GGA-PBEsol run on (100) RuC2 surface (space group Pmmn), slab thickness = 6.4 Å finished: average DOS within approximately ±0.2 eV of the Fermi level = 0.542 states/eV per atom
RPBE run on (001) Ni3Al4 surface (space group C2/m), slab thickness = 13.7 Å finished: average DOS within approximately ±0.2 eV of the Fermi level = 0.549 states/eV per atom
GGA-PBEsol run on WReS4 (space group Cm), 2D sheet, thickness 1 layer finished: average DOS within approximately ±0.2 eV of the Fermi level = 0.485 states/eV per atom
GGA-PBE run on tetragonal BaFe2As2 (space group I4/mmm) finished: average DOS within approximately ±0.2 eV of the Fermi level = 0.624 states/eV per atom
r²SCAN run on (001) Nb2VCN2 surface (space group I4/mmm), slab thickness = 13.4 Å finished: average DOS within approximately ±0.2 eV of the Fermi level = 0.539 states/eV per atom
GGA-PBE run on PdAu2 (space group I4/mmm) finished: average DOS within approximately ±0.2 eV of the Fermi level = 0.404 states/eV per atom, average vF = 7.810 10⁵ m/s
GGA-PBE run on magnesium, (10-11)-oriented film, roughly 11 angstroms thick finished: average DOS within approximately ±0.2 eV of the Fermi level = 0.437 states/eV per atom
r2SCAN+D4 run on MgAg2La (space group Fm-3m), (110) surface, 5.0 Å film finished: average DOS within approximately ±0.2 eV of the Fermi level = 0.802 states/eV per atom
GGA-PBEsol run on (010) HfTiSi2 surface (space group P21/m), slab thickness = 5.5 Å finished: average DOS within approximately ±0.2 eV of the Fermi level = 0.524 states/eV per atom
GGA-PBEsol run on HfTaC2 (space group R-3m) finished: average DOS within approximately ±0.2 eV of the Fermi level = 0.279 states/eV per atom, average vF = 7.463 10⁵ m/s
r²SCAN run on (11-20) rhombohedral perovskite LaCuO3 surface, slab thickness = 5.5 Å finished: average DOS within approximately ±0.2 eV of the Fermi level = 0.455 states/eV per atom
optB88-vdW run on ruthenium, (0001)-oriented film, ca. 11 Å thick, outermost ruthenium exchanged for molybdenum finished: average DOS within approximately ±0.2 eV of the Fermi level = 1.134 states/eV per atom
LDA run on Al2PbGeI2 (space group P3m1) finished: average DOS within approximately ±0.2 eV of the Fermi level = 0.284 states/eV per atom
r2SCAN+D3(BJ)-ATM+SOC run on CdI2-type titanium ditelluride, 2D sheet, 3-layer-thick film finished: average DOS within approximately ±0.2 eV of the Fermi level = 0.419 states/eV per atom
r2SCAN+SOC run on (0001) Cu3Sn surface (space group P63/mmc), slab thickness = 8.4 Å finished: average DOS within approximately ±0.2 eV of the Fermi level = 0.271 states/eV per atom
GGA-PBE run on (100) TaSiAs surface (space group P4/nmm), slab thickness = 3.5 Å finished: average DOS within approximately ±0.2 eV of the Fermi level = 0.488 states/eV per atom
PBE+D3(BJ) run on HfTaSn2S8 (space group P2/m), 2D sheet, thickness 1 layer finished: average DOS within approximately ±0.2 eV of the Fermi level = 0.144 states/eV per atom
GGA-PBEsol run on (10-10) Tl3InGa2C3 surface (space group P-62m), slab thickness = 10.7 Å finished: average DOS within approximately ±0.2 eV of the Fermi level = 0.207 states/eV per atom
GGA-PBEsol run on NbMo (space group Pm-3m) finished: average DOS within approximately ±0.2 eV of the Fermi level = 0.583 states/eV per atom, average vF = 8.414 10⁵ m/s
GGA-PBEsol run on (110) PdNiSi2 surface (space group Pmm2), slab thickness = 11.4 Å finished: average DOS within approximately ±0.2 eV of the Fermi level = 0.243 states/eV per atom
GGA-PBE run on WRuO4 (space group Cmmm) finished: average DOS within approximately ±0.2 eV of the Fermi level = 0.437 states/eV per atom
GGA-PBE run on (010) HfTiN2 surface (space group C2/m), slab thickness = 4.6 Å finished: average DOS within approximately ±0.2 eV of the Fermi level = 0.640 states/eV per atom
GGA-PBEsol run on (100) WTiO4 surface (space group I-4m2), slab thickness = 5.8 Å finished: average DOS within approximately ±0.2 eV of the Fermi level = 0.458 states/eV per atom
GGA-PBEsol run on (10-10) Be2Mn surface (space group P63/mmc), slab thickness = 7.1 Å (remark: doubtful) finished: average DOS within approximately ±0.2 eV of the Fermi level = 0.786 states/eV per atom